MgCd2Y4Ag [I4mm] | GGA-PBEsol | formation energy: -0.30 eV atom⁻¹
Mo5S7SeTe2 [Cm], 2D sheet, 1L | r2SCAN+D3(BJ) (remark: doubtful) | CBM depth below vacuum: 4.14 eV
ZnTa2O6 [P42/mnm], Ge replacing O (site 1 of 2), 1 in every 24 substituted | r²SCAN | substitution energy E_sub: 8.67 eV
CaMnAsH [P4/nmm], (1 0 0) facet, 3.8 Å thick | r²SCAN | WF: 3.70 eV
AgCo4MnTe7Se [R3m] | r²SCAN | calculated band gap: 0.00 eV
α-GaBr2, (0 0 1) facet, 10.0 Å thick | HSE | CBM depth below vacuum: 3.03 eV
WMo3Se6Te2 [P-6m2], neutral Se-site vacancy (site 3 of 3), pure-element reservoirs, 36-atom supercell | PET-OMat-S (machine-learned potential) (remark: doubtful: it includes the strain energy of another functional's geometry) | E_form: 2.95 eV
Ti2SnS2SeTe3 [P1] | HSE06+D3(BJ) (remark: doubtful: it includes the strain energy of another functional's geometry) | formation energy: -0.78 eV atom⁻¹
Y2ZnAl [Fm-3m], (110) surface, 7.5 Å film | HISS (remark: doubtful) | density of states N(E) averaged over approximately E_F ± 0.2 eV: 0.517 states/eV per atom
Ag2GeTe3 [Cc], (010) surface, 13.3 Å film | r²SCAN | CBM depth below vacuum: 4.65 eV
B20 PdAl, Ge replacing Pd, 1 in every 16 substituted | SevenNet-l3i5 (machine-learned potential) | substitution energy E_sub: 2.11 eV
V3Ru4Ni [I4/mmm] | SevenNet-l3i5 (machine-learned potential) | modulus of rigidity (Hill average): 63.21 GPa | E_VRH: 174.3 GPa | C11: 334.1 GPa | C12: 196.3 GPa | C13: 200.2 GPa | C33: 303.3 GPa
In2Ga2BAs5 [I-4m2] | GGA-PBEsol | lowest Γ-point phonon frequency excluding acoustic modes (imaginary reported as negative): 42.67 cm^-1
In5Ga3Se5S3 [P3m1], neutral antisite S on the Ga sublattice (site 3 of 3), supercell size: 48 atoms | HSE06+D3(BJ) | calculated maximum bandgap in the neighbourhood of the Fermi energy: 0.600 eV | calculated E_LUMO − E_HOMO: 0.132 eV | total spin magnetic moment of the cell: 1 μB | highest spin magnetic moment among all atomic sites: 0.256 μB
Ca6PdBi2 [P-62m], (10-10) surface, 7.2 Å film | r²SCAN | ⟨d_NN⟩: 3.116 Å | film thickness measured between the outermost atomic centers: 5.725 Å | smallest interatomic separation: 2.999 Å
ZrFe4P2 [P42/mnm], neutral Fe-site vacancy, supercell size: 28 atoms | PBEsol+DMFT | maximum long-time d-shell magnetic moment in the paramagnetic phase: 1.233 μB | maximum equal-time d-shell moment: 2.070 μB
Ti5Pt4Pd [P4/mmm], neutral Ti vacancy (site 2 of 3), 40-atom cell | GGA-PBEsol | density of states N(E) averaged over approximately E_F ± 0.4 eV: 1.001 states/eV per atom
HfNb2B4 [Immm], (0 1 0) facet, 8.3 Å thick | HSEsol (remark: doubtful: it includes the strain energy of another functional's geometry) | surface energy γ: 4.51 J m-2
BaCuSn [P4/nmm] | GGA-PBEsol | C33: 48.20 GPa | C44: 9.12 GPa | Poisson's ratio ν_H in the Hill approximation: 0.294 | polycrystalline longitudinal elastic wave velocity v_l: 3.005 km s⁻¹ | polycrystalline transverse sound velocity: 1.622 km s⁻¹ | Θ_D (elastic): 178.2 K
Ti2GaC MAX phase, Mo replacing Ti, 1 in every 16 substituted | r²SCAN | density of states N(E) averaged over approximately E_F ± 0.4 eV: 0.359 states/eV per atom
CaPd2GaGe [P4/nmm], neutral interstitial Ga, supercell size: 30 atoms | BEEF-vdW | density of states N(E) averaged over approximately E_F ± 0.4 eV: 0.482 states/eV per atom
Au3InSnBi [R3] | GGA-PBEsol | density of states N(E) averaged over approximately E_F ± 0.4 eV: 0.417 states/eV per atom
Ag3PTe4 [Pmn21], Br substituting for Te (site 3 of 3), 12.5% Br | HSE (remark: doubtful) | calculated maximum bandgap in the neighbourhood of the Fermi energy: 0.563 eV
MgY2Ag [Fm-3m] | HSE | density of states N(E) averaged over approximately E_F ± 0.4 eV: 0.704 states/eV per atom